formula  symmetry  functional  formation energy [eV/atom]
ordered RaI0.5Br3.5  P1  PET-MAD-S 1.6 (machine-learned potential)  -1.64
Zr2Ta3C5  R-3m  r2SCAN meta-GGA  -0.91